We ran r2SCAN+rVV10 on Ca3NF3 (Pm-3m, cubic) and found that its mean atomic volume is 15.4 Å³ per atom.
When η-carbide-type Hf4Co2N is calculated with a learned potential, on slabs that it relaxed and DFT didn't, the weighted surface energy ⟨γ⟩ from the Wulff construction (slabs optimised with an ML potential, not with DFT) is 2.61 J/m², the surface area share of the dominant form in the equilibrium morphology (slabs relaxed by ML potential, not DFT) is 24 %, the Wulff shape flatness (MLIP-relaxed slabs, no DFT relaxation) is 1, the equilibrium crystal shape (ECS) elongation from MLFF-relaxed slabs without DFT relaxation is 1 and the ECS sphericity from MLFF-relaxed slabs without DFT relaxation is 0.99.
When BiNbO4 (P2/c) is calculated with r2SCAN, the enthalpy of formation is -2.29 eV atom⁻¹.
We ran r2SCAN on an interstitial H atom (H_i) in Ca4LaPd3 (I4/mcm, tetragonal) (remark: in a cell of 16 atoms) and found that its binding energy of an extra hydrogen atom to the host lattice is 0.88 eV and its change in cell volume induced by one extra hydrogen atom is -3.4 Å^3.
We ran r2SCAN on TmNb3MoS8 (Cmcm, orthorhombic) and found that its enthalpy of formation is -1.48 eV atom⁻¹.
When a (100)-oriented surface of lithium iodate (LiIO3) (Pnma, orthorhombic) is calculated with r2SCAN, the surface energy per unit area is 0.36 J/m².
When Sc2RuTe2 (I-42d, tetragonal) is calculated with r2SCAN, the magnetization M is 0.00 μB/atom.
We ran HSE06 with spin-orbit coupling on Rb2PbS3 (C2/m, monoclinic) and found that its theoretical band gap is 2.31 eV.
When double perovskite strontium aluminum tantalate is calculated with PBEsol, the magnetization M is 0.00 μB/atom.
We ran HSEsol on SrCN2 (I4/mcm) and found that its theoretical minimum direct band gap is 4.37 eV, its theoretical Eg (with SOC) is 4.19 eV, its ρ_calc is 3.92 g/cm³ and its ΔE vs. competing phases is 36 meV per atom.
When the (310) surface of LiHf2S4 (Fd-3m) is calculated with r2SCAN+rVV10, the surface energy per unit area is 0.88 J/m².
We ran r2SCAN+rVV10 on RbB5C (P31, trigonal) and found that its ρ_calc is 3.48 g/cm³ and its cohesive energy is 5.83 eV atom⁻¹.
We ran HSE06 on K8Bi7SbO24 (R3, rhombohedral) and found that its enthalpy of formation is -1.17 eV atom⁻¹.
When Cs2NaGdHF5 (P3m1, trigonal) is calculated with HSE06, the theoretical minimum direct band gap is 5.24 eV.
We ran r2SCAN+D4 on Bi2SF4 (Cm) and found that its ρ_calc is 7.20 g/cm³ and its ΔE vs. competing phases is 106 meV per atom.
We ran r2SCAN on LiSr3CdAsS3 (R3m, rhombohedral) and found that its magnetization M is 0.00 μB/atom.
We ran PBEsol on LaHfN2 (R-3m, rhombohedral) and found that its enthalpy of formation is -1.62 eV atom⁻¹.
We ran HSE06+D3 on AuAs11S12Br12 (P1) and found that its theoretical band gap is 1.13 eV.
We ran r2SCAN on the (110) Ta3Be2Si surface (Fd-3m, cubic) and found that its surface energy per unit area is 2.52 J/m².
When mercury dichloride (HgCl2) (P42/mnm, tetragonal) is calculated with r2SCAN+rVV10, the ρ_calc is 5.47 g/cm³, the ΔE vs. competing phases is 12 meV per atom and the cohesive energy is 1.95 eV atom⁻¹. Experiment gives HgCl2 (Pnma) a cohesive energy of 529 kJ/mol (enthalpy of atomisation at 298 K). Experiment gives HgCl2 (orthorhombic, Pnma) a density of 5.44 g/cm³ (298 K).
We ran r2SCAN+U on the (100) Li2FeAlO4 surface (Pc, monoclinic) (remark: may be polar) and found that its surface energy per unit area is 1.45 J/m².
We ran r2SCAN on the (100) Sr2Ni2GeP surface (Cmc21, orthorhombic) and found that its work function φ is 1.40 eV.
When Li4Ca3Ge2N6 (C2/m) is calculated with r2SCAN, the enthalpy of formation is -0.83 eV atom⁻¹.
We ran r2SCAN on SrGd3YSi3O13 (P63, hexagonal) (remark: the magnetic order is undecided) and found that its magnetization M is 0.00 μB/atom.